DFT results

When InSbSeTe2 (#12) is calculated with HLE17, the calculated band gap is 0.40 eV.
We ran DFT-PBEsol on Pd5Ge (#12) (on the lattice of Cu5Ge) and found that its lowest optical phonon at the zone centre (negative if imaginary) is 130.7 cm⁻¹.